Task: estimate the r2SCAN+rVV10 result for MgPdTe (F-43m).
Answer: crystallographic density Dx 6.75 g/cm3, cohesive energy 3.66 eV atom⁻¹ and DOS at EF 0.03 per eV per atom

Q: What does r2SCAN+U give for rhombohedral CoSbF₆ (R3̄)?
A: The crystallographic density Dx is 4.22 g/cm3.

Task: estimate the r2SCAN+rVV10 result for trigonal ZnMg₄CaP₄ (P3m1).
Answer: crystallographic density Dx 2.77 g/cm3, decomposition energy ΔEd (compound minus competing phases) 12 meV/atom and cohesive energy 3.43 eV atom⁻¹

Q: What does r2SCAN+U give for BaCrO4 (I41/amd)?
A: The crystallographic density Dx is 3.97 g/cm3 and the decomposition energy ΔEd (compound minus competing phases) is 48 meV/atom.
When BaCrO4 (phase not stated) is measured, the density is 4.498 g/cm³ (288 K, orthorhombic).

Task: estimate the r²SCAN result for hexagonal PuH₃ (P6₃/mmc).
Answer: crystallographic density Dx 9.90 g/cm3, decomposition energy ΔEd (compound minus competing phases) -44 meV/atom and cohesive energy 3.15 eV atom⁻¹
In experiments on it, the density is 9.61 g/cm³ (PuH3 type, hexagonal, X-ray).

Q: What does r²SCAN give for monoclinic Li₃Ge₂Si₄N₉ (Cm)?
A: The crystallographic density Dx is 3.69 g/cm3, the decomposition energy ΔEd (compound minus competing phases) is 27 meV/atom and the cohesive energy is 5.13 eV atom⁻¹.

Task: estimate the r²SCAN result for Mg2InGaO5 (P63mc).
Answer: crystallographic density Dx 4.95 g/cm3, decomposition energy ΔEd (compound minus competing phases) 57 meV/atom and cohesive energy 4.92 eV atom⁻¹

Q: What does r2SCAN+rVV10 give for Ta3WS8 (Imm2)?
A: The crystallographic density Dx is 7.16 g/cm3 and the DOS at EF is 0.54 per eV per atom.

Task: estimate the r²SCAN result for NpNi2Si2 (I4/mmm).
Answer: crystallographic density Dx 9.06 g/cm3, decomposition energy ΔEd (compound minus competing phases) 17 meV/atom, cohesive energy 5.32 eV atom⁻¹ and DOS at EF 0.83 per eV per atom

Task: estimate the r2SCAN+rVV10 result for rhombohedral Li₂KAs (R3̄m).
Answer: crystallographic density Dx 2.29 g/cm3, decomposition energy ΔEd (compound minus competing phases) 7 meV/atom and cohesive energy 2.51 eV atom⁻¹

Q: What does r²SCAN give for Rb2NaLuF6 (Fm-3m)?
A: The crystallographic density Dx is 4.77 g/cm3, the decomposition energy ΔEd (compound minus competing phases) is -16 meV/atom and the cohesive energy is 4.79 eV atom⁻¹.

Q: What does r²SCAN give for monoclinic LaRb₃F₆ (P2₁/c)?
A: The crystallographic density Dx is 3.80 g/cm3, the decomposition energy ΔEd (compound minus competing phases) is 44 meV/atom and the cohesive energy is 4.65 eV atom⁻¹.

Task: estimate the r2SCAN+U result for monoclinic Mn₃Ag₂O₈ (C2/m).
Answer: crystallographic density Dx 5.70 g/cm3, decomposition energy ΔEd (compound minus competing phases) 41 meV/atom and DOS at EF 0.25 per eV per atom

Task: estimate the r²SCAN result for tetragonal Ru₁₀Mg₂Li₃Si₅ (I4/mmm).
Answer: crystallographic density Dx 8.14 g/cm3, cohesive energy 5.06 eV atom⁻¹ and DOS at EF 0.86 per eV per atom

Q: What does r2SCAN+U+rVV10 give for AgFeOBr2 (Pca21)?
A: The crystallographic density Dx is 4.75 g/cm3.

Task: estimate the r2SCAN+rVV10 result for AgTcO4 (I-42m).
Answer: crystallographic density Dx 5.14 g/cm3, decomposition energy ΔEd (compound minus competing phases) 59 meV/atom and cohesive energy 4.72 eV atom⁻¹